| formula | symmetry | theory | result |
|---|---|---|---|
| NiK2Br2Cl4 | I4/mmm | r2SCAN+U+rVV10 | Vzz(K) 0.168 ×10²¹ V/m²; K quadrupolar asymmetry parameter ηQ 0.00; magnitude of e²qQ/h at the K site 0.244 MHz; highest ν_NQR(K) 0.122 MHz; Vzz(Ni) -1.25 ×10²¹ V/m²; Ni quadrupolar asymmetry parameter ηQ 0.00 |
| InRhLa | P-62m | DFT (r2SCAN) | compression modulus 90 GPa |
| RhCu2Se4 | P2/m | DFT (r2SCAN) | σ_abs/V for a small spherical nanoparticle in water at λ = 400–700 nm 14 μm²/μm³; σ_abs/V for a small spherical nanoparticle in water at λ = 700–1350 nm 7.0 μm²/μm³ |
| AlFeCo2 | P4/mmm | DFT (r2SCAN) | ε″ (interband, 3 eV) 15; ε″ (interband, 5 eV) 5.9 |
| C9H9BrN2O4 | P-1 | r2SCAN+rVV10 | average volume per atom 10.3 Å³/atom |
| NbPd4Pt | Cmmm | DFT (r2SCAN) | total DOS at the Fermi energy calculated with SOC 0.67 per eV per atom |
| Bi6Rh7Y4 | Im-3m | DFT (r2SCAN) | ε″ (interband, 0.5 eV) 62; ε″ (interband, 0.75 eV) 42; ε″ (interband, 1 eV) 31; ε″ (interband, 1.25 eV) 25; ε″ (interband, 1.5 eV) 25; ε″ (interband, 2 eV) 18 |
| PtNi2Ti3 | P2/m | DFT (r2SCAN) | total DOS at the Fermi energy calculated with SOC 0.83 per eV per atom; cohesive energy per atom with spin-orbit coupling (SOC) 5.27 eV/atom |